Computed values

ZrMnFe(101) surface (space group Imma, #74) by DFT-r2SCAN => surface formation energy 2.06 J/m^2
ThCu6Ga6 (space group Immm, #71) by DFT-PBEsol => enthalpy of formation -0.29 eV/atom
CaRhO3 (space group Cmcm, #63) by DFT-r2SCAN (remark: the magnetic order is undecided) => net magnetization 0.20 μB per atom
AgV2O6 (space group P-1) by r²SCAN+U => mean atomic volume 11.6 A^3/atom
Y5IrSn3 (space group P63/mcm, #193) by DFT-r2SCAN => mean atomic volume 26.8 A^3/atom
caesium tungstate (space group Pnma, #62) by r²SCAN+rVV10 => bulk modulus 26 GPa
Ga5As4 (space group I-4m2, #119) by r²SCAN+rVV10 => modulus of rigidity (G) 41 GPa, Young's modulus E 102 GPa
Lu4Mn4B13C3 (space group Pm, #6) by DFT-r2SCAN => net magnetization 0.00 μB per atom
Ag3SF (space group R3c, #161) by DFT-r2SCAN => density ρ 6.77 g cm⁻³, decomposition energy ΔEd (compound minus competing phases) 34 meV/atom, atomization energy per atom 3.01 eV/atom
zinc metaborate (space group I-4, #82) by r²SCAN+U => mean atomic volume 8.3 A^3/atom
HfZr2GeO8 (space group I-42m, #121) by DFT-r2SCAN => area-weighted mean surface energy from the Wulff construction 1.57 J/m^2, proportion of the equilibrium particle surface occupied by the dominant facet type 30 %, flatness of the equilibrium crystal habit 1.11, Wulff shape elongation 1, sphericity of the Wulff shape 0.95, 5 nm particle formation energy -3.147 eV/atom
CuVMo3S8 (space group Pnma) by r²SCAN, on the structure from r²SCAN => ε∞ (r2SCAN) 13.05
Ga2GeO5 (space group Pbam, #55) by DFT-HSE06 => mean atomic volume 11.6 A^3/atom
beta-BaZn2As2(001) surface by DFT-r2SCAN => surface formation energy 0.53 J/m^2
K4Zn4H6Te3 (space group Cmc21, #36) by r²SCAN+rVV10 => mean atomic volume 22.2 A^3/atom
Pt7RhO15F(10-11) surface (space group P31, #144) by DFT-r2SCAN (remark: may be polar) => surface formation energy 1.51 J/m^2